{"formula": "W (wolfram)", "sg": "Im-3m", "case": "tensile loading in the [111] direction, uniaxial stress state", "xc": "r2SCAN", "lateral strain in the [1-10] direction at 30% elongation [%]": -7.0}
{"formula": "cleavage of Pt(CH3)(CO)2* into Pt(CH3)(CO)* and CO* on PtSi(011) terminated by Si (axis convention b < a < c)", "xc": "harmonic transition-state theory on rev-vdW-DF2", "remark": "this method missed its lab check on barriers", "log10 of the rate constant of the forward reaction in s⁻¹ at 200 °C": 10.8, "log10 of the rate constant of the forward reaction in s⁻¹ at 300 °C": 11.2, "log10 of the rate constant of the forward reaction in s⁻¹ at 400 °C": 11.6}
{"formula": "gas-phase reaction TeCl → Te + Cl", "xc": "r²SCAN-D4//PBE0-D3(BJ)", "remark": "spin-orbit coupling is treated only roughly", "DH_298 (bond dissociation enthalpy) [kJ mol⁻¹]": 268.9}
{"formula": "lone Cu atom on a substrate-free pristine 1T-ZrS2 single layer", "case": "adsorption minimum, periodically repeated 48-atom sheet", "xc": "r²SCAN+rVV10", "remark": "the spin state depends on the k-mesh", "HOMO level, with the atom-side vacuum level as zero [eV]": -5.26, "LUMO energy relative to the vacuum level on the atom's side [eV]": -5.13}
{"formula": "dissociative electron attachment to gas-phase SiHFBr2 yielding H⁻ and SiFBr2", "xc": "B2GP-PLYP-D3(BJ)//ωB97X-D3(BJ)", "remark": "not checked against measurements", "0 K thermochemical threshold energy [eV]": 3.28}
{"formula": "gaseous CHClBr", "case": "name: bromochloromethyl radical", "xc": "binary-encounter-Bethe (BEB) theory on Hartree-Fock orbitals with an ωB97M-V threshold", "remark": "not checked against measurements", "ionization rate constant Kiz for Maxwellian electrons at Te = 2 eV [m³/s]": 2.9e-16, "ionization rate constant Kiz for Maxwellian electrons at Te = 3 eV [m³/s]": 2.2e-15, "ionization rate constant Kiz for Maxwellian electrons at Te = 5 eV [m³/s]": 1.3e-14, "ionization rate constant Kiz for Maxwellian electrons at Te = 10 eV [m³/s]": 6.7e-14}
{"formula": "stack of C11b MoSi2(110) (bottom), 7 atomic layers of N-terminated rocksalt TiN(111) (middle) and C11b MoSi2(110) (top)", "case": "layers given from bottom to top, coincidence supercell of 3:7:3 surface cells, strain ≤ 0.8%, close-packed directions rotated by 19° then 19° from one crystal to the next", "xc": "RPBE", "remark": "the same calculation in r2SCAN missed its lab check; an idealized interface", "work of adhesion between the TiN and the upper MoSi2 [J m⁻²]": 1.82}
{"formula": "gaseous AlH3(C2H4)", "case": "name: (ethylene)trihydridoaluminium", "xc": "ωB97M-V//ωB97X-D3(BJ)", "remark": "not checked against measurements", "vertical ionization energy [eV]": 10.46, "AIE (cation rearranges) [eV]": 7.65, "adiabatic electron affinity [eV]": 0.71, "vertical photodetachment energy of the anion [eV]": 2.07}